First-principles data

[r2SCAN on r2SCAN+rVV10 geometries] pristine (-111) facet of m-ZrO2, Cl atom (in Cl5W; bonded to W, and to Zr of the surface; one of 2 alike) of reacted WCl6 (split into Cl5W (on O and Zr) and Cl (on Zr)), areal coverage of 0.75 per square nanometer (remark: other products may be lower; less sure, as electrons probably drifted into a level that the hole pulls down): q_Bader(Cl) with the core hole (hole charge included) = 0.06 e, screening electrons gained by the adsorbate with the core hole (Bader count, which overstates charge transfer) = 0.19
[RPBE//rev-vdW-DF2] the reaction TiBr* → Ti* + Br* on Si/Ti-terminated C54-TiSi2(131) (axes a < b < c) (remark: this method puts whole depositions too far uphill): reaction energy E_rxn, non-interacting separate adsorbates = 0.63 eV
[r2SCAN] amorphous indium zinc oxide with an atomic In:Zn ratio of 1:5, Zn atom (with a share of the trapped electrons; neighbours O at 2.01, 2.07 and 2.09 Å; nearest metal Zn at 2.61 Å; 1.6 Å from the defect) at an O vacancy (charge 0; the missing O was bonded to 4 Zn; nearest metals Zn at 1.6 Å, Zn at 1.7 Å, Zn at 1.8 Å, Zn at 2.0 Å and Zn at 3.4 Å) (remark: such values missed their lab check; a learned potential made the glass): C_Q (e²qQ/h) of ⁶⁷Zn = -11.5 MHz, quadrupolar asymmetry = 0.15
[PBEsol on rescaled r2SCAN geometries] LiTaO3 (R3c), cleavage on the (10-11) plane, LiNbO3-type structure, with a stepped cut in a cell of 5.47 × 9.09 Å at 86° (remark: not checked against measurements; may depend on the slab's thickness; the slab may have begun to change phase, so it may depend on the thickness): relaxed work of separation W_sep for the lowest-energy structure found with r2SCAN (both surfaces combined) = 2.63 J/m2
[r2SCAN on HSE06 geometries] c-indium(III) oxide, Mo incorporated on the In sublattice, charge +1, spin 1, on the In site with 6 O at a mean 2.19 Å, about C2 symmetry, nucleus: Mo with 6 O at 2.01 to 2.16 Å, part of the defect and with the most spin (remark: not checked against measurements): ⁹⁵Mo quadrupolar coupling constant CQ = 6.98 MHz
[r2SCAN+rVV10] antipolar o-Hf0.5Zr0.5O2 (100) film (Pbca, freestanding, 6 cation layers thick), hkl relative to a 10.0 Å × 5.2 Å × 5.1 Å cell, alternating Hf and Zr cation planes, each surface covered with 1 HF per 27 Å² cell (remark: not checked against measurements; sensitive to the arrangement of H; the k-mesh can miss a band edge): bulk-referenced electron affinity (average of the two surfaces) = 3.76 eV
[r2SCAN] R3m InGaZnO4 with Hf substituted for 4% of the Zn atoms (4.9×10²⁰ cm⁻³), Ga/Zn layer-ordered crystal, periodic neutral dopants, pristine r2SCAN cell, no SOC (remark: the same calculation in HSE06 missed its lab check): computed change in Eg on adding as many electrons to the undoped host in jellium = -0.002 eV, increase in the optical gap ΔEg,opt (undoped host, equal electron density in jellium) = 1.145 eV, optical mass m_opt with the donors replaced by host atoms and jellium at the same free-electron count = 0.413 m_0, unscreened plasma frequency of the undoped host with the same number of electrons in a jellium background = 1.81 eV
[LDA on r2SCAN+rVV10 geometries] wurtzite Al0.86Sc0.14N(0001) thin-film capacitor with its top and bottom Ni(111) electrodes shorted together, 8-cation-layer monodomain film, zigzag-chain ordering of the minority cation, abrupt interfaces, face-centered cubic nickel strained to match (remark: not checked against measurements): E⊥ in the film (normal to the film plane, negative if opposing P) = 1.3 MV/cm
[r2SCAN+rVV10] polar orthorhombic (Pca21) HfO2 with Ca on 6.25% of the cation sites and compensating vacancies on 3.12% of the O sites, (001) film at 0% biaxial strain, one quasi-random Hf30Ca2O62 cell, uniform polarization reversal through the tetragonal structure (remark: the tetragonal structure is distorted): volume per cation at the transition state = 33.50 Å3, computed energy band gap (at the transition state) = 4.4 eV
[r2SCAN ΔSCF on r2SCAN+rVV10 geometries] pristine (001) facet of m-HfO2, Cl atom (bonded to Hf of the surface) of reacted Cl2 (split into Cl (on Hf) and Cl (on O)), areal coverage of 0.95 per square nanometer (remark: its lab check passed, but had no case like this; the surface is metastable, as it has a lower form; other products may be lower): Cl 2p3/2 binding energy (referenced to the vacuum level of the adsorbate-free surface, calibrated to one measured line) = 204.07 eV
[LAK on r2SCAN geometries] amorphous gallium zinc oxide with an atomic Ga:Zn ratio of 1:1, O atom (bonded to 1 Ga and 2 Zn; 3.24 Å from the defect) at an O vacancy holding two H (charge +2; as one H on metal and a hydroxyl; the missing O was bonded to 2 Ga and 1 Zn; nearest metals Zn at 1.7 Å, Ga at 1.8 Å, Ga at 3.0 Å, Ga at 3.1 Å and Ga at 3.6 Å) (remark: such values missed their lab check; a learned potential made the glass; includes a lasting rearrangement of the glass): ¹⁷O NMR quadrupolar coupling parameter C_Q = -3.47 MHz
[ωB97X-D3(BJ)] reactant complex of the gas-phase protolysis Cu(iPr-amd) + (CH3)2NNH2 → Cu(CH3N(CH3)NH) + HiPr-amd, singlet; HiPr-amd: N,N'-diisopropylacetamidine, iPr-amd: N,N'-diisopropylacetamidinate: H–N distance (bond formed in the reaction) = 2.44 Å, Mayer bond order of the H–N bond formed in the reaction = 0.04